a-InGaZnO₄, O atom (bonded to 4 Zn; 3.76 Å from the defect) at interstitial H (charge +1; as a hydroxyl; nearest metals Zn at 2.4 Å, In at 2.7 Å, In at 2.9 Å, Zn at 2.9 Å and In at 2.9 Å)
functional: LAK on r2SCAN geometries
remark: such values missed their lab check; a learned potential made the glass; includes a lasting rearrangement of the glass
quadrupole coupling C_Q of ¹⁷O: 4.66 MHz

SiH₃Cl* → SiH₂Cl* + H* on Mo(111)
functional: r2SCAN+rVV10//rev-vdW-DF2
remark: the same calculation in rev-vdW-DF2 missed its lab check; it probably has a faster way to split
activation barrier from the adsorbed reactant: 0.03 eV
energy of the transition state relative to the gas-phase reactant: -2.14 eV

gaseous Ga(tBu)2⁻, singlet, anion of: bis(tert-butyl)gallium
functional: ωB97X-D3(BJ)
Ga-C distance (center to ligand): 2.148 Å
C-Ga-C angle: 105 degrees

reaction Al(CH3)3* → Al(CH3)2* + CH3* on Al/Sc-terminated Al3Sc(111) precovered with 8.6 Cl per nm², 1.16 nm² cell
functional: harmonic transition-state theory on RPBE//rev-vdW-DF2
remark: may be too fast, as any rise to the separated fragments isn't counted
log10 of the reaction probability per collision from the gas (300 °C, if the layer doesn't block it): -26.2

MeSO3H adsorbed on amorphous Al2O3 with 7.2 OH per nm², coverage 0.90 per nm², reacted: split into CH3SO3 (on Al) and H (on O), 1 O-H bond opened
functional: RPBE-D3//r2SCAN+rVV10
remark: not checked against measurements; one small patch, and a learned potential made the glass; the surface is metastable, as it has a lower form; other products may be lower
reactive adsorption energy from the gas (negative if exothermic): -1.89 eV

amorphous In-Ga oxide (In:Ga = 3:1), O atom (bonded to 4 In at 2.10 to 2.32 Å), defect-free, quenched sample 2
functional: r2SCAN
remark: such values missed their lab check; a learned potential made the glass
quadrupole coupling C_Q of ¹⁷O: 3.76 MHz
field-gradient asymmetry η: 0.51

α-cristobalite SiO2(101) with 4.9 single silanols per nm², reaction O-Zr(C5H5)(NMe2)2* → O-ZrH(C5H5)(NMe2)* + MeN=CH2 (β-hydride elimination; following O-H* + ZrCp(NMe2)3 → O-Zr(C5H5)(NMe2)2* + HNMe2; the grafted Zr is bonded to one O of the surface), 1.63 nm² cell
functional: r2SCAN+rVV10
length of the new Zr-H bond in the product: 1.93 Å

gaseous Ge(NEtMe), name: (ethylmethylamido)germanium
functional: ωB97M-V//ωB97X-D3(BJ)
remark: not checked against measurements
adiabatic ionization energy: 6.20 eV

a-Si₃N₄ with 4.3 NH₂/nm² and 4.3 NH/nm², Mo(CO)6 adsorbed on a full inhibitor layer of CF3COOH (bound by CF3COOH + NH2* → C2O2F3* + NH3; 3.4 per nm²), less one molecule per cell,, 1.16 nm² cell, gas at 10 Pa
functional: transition-state theory on rev-vdW-DF2//r2SCAN+rVV10
remark: not checked against measurements; one patch of a glass that a learned potential made; the slab has a lower form; with estimated vibrations
log10 of the equilibrium fractional coverage by the intact molecule, ignoring reactions (250 °C): -8.3

gas-phase reaction CH3Cl → CH3 + Cl
functional: ωB97M-V//PBE0-D3(BJ)
bond dissociation enthalpy at 298 K: 353.4 kJ/mol
Gibbs energy of reaction at 298 K and 1 bar: 316 kJ/mol
Gibbs energy of reaction at 500 K and 1 bar: 290 kJ/mol
Gibbs energy of reaction at 700 K and 1 bar: 262 kJ/mol

the gas-phase reaction Al(CH3CH(CH2)CH3)2(MeCp) → AlH(CH3CH(CH2)CH3)(MeCp) + CH3C(CH2)CH3
functional: CCSD(T)//PBE0-D3(BJ)
remark: the same calculation in ωB97M-V missed its lab check
reaction enthalpy at 298 K: 99.7 kJ/mol

O vacancy near the Al₂O₃/4H-SiC(0001) interface, 5.9 Å into the amorphous Al2O3 from interface 1, the Si face, (0001), of 4H-SiC against Al2O3, at a site bonded to 3 Al
functional: HSE06
remark: one site in one model; includes a wider rearrangement of the stack; not converged with the cell's size; a lower structure may be missing; this method missed its lab check; includes rebonding
mass-weighted displacement ΔQ between the charge states (+2/0): 13.7 amu^½ Å

protonation of adsorbed acac by H₂O* to form Hacac* and OH* on Pt(111), Hacac: acetylacetone (enol), acac: acetylacetonate
functional: RPBE//rev-vdW-DF2
remark: the top lies below the separated reactants or products
activation barrier from the separately adsorbed reactants: 0.35 eV

gas-phase dissociative ionization e⁻ + Se(NEtMe)(OH) → Se(NEtMe) + OH⁺ + 2 e⁻
functional: PBE0-D3(BJ)//ωB97X-D3(BJ)
remark: not checked against measurements
thermochemical threshold energy at 0 K: 15.44 eV

amorphous In-Ga-Zn-O (In:Ga:Zn = 5:1:6), O atom (bonded to 1 In and 3 Zn; 3.81 Å from the defect) at interstitial H (charge -1; as a hydroxyl; nearest metals Zn at 2.3 Å, Zn at 2.3 Å, Zn at 2.5 Å, In at 2.6 Å and Ga at 2.7 Å)
functional: r2SCAN
remark: such values missed their lab check; a learned potential made the glass; it may ionize in a larger cell; metals trap two of the electrons, and in HSE06 such forms are almost never as stable as charge +1; includes a lasting rearrangement of the glass
quadrupole coupling C_Q of ¹⁷O: 1.50 MHz
field-gradient asymmetry η: 0.81

the gas-phase dissociative ionization e⁻ + Ru(CO)2(CNMe) → Ru(CO)2 + CNMe⁺ + 2 e⁻, CNMe: methyl isocyanide
functional: PBE0-D3(BJ)//ωB97X-D3(BJ)
remark: not checked against measurements
thermochemical threshold energy at 0 K: 13.14 eV